Task: estimate the r2SCAN+rVV10 result for monoclinic PdPt₂Cl₆ in C2/m.
Answer: volume 22 Å^3/atom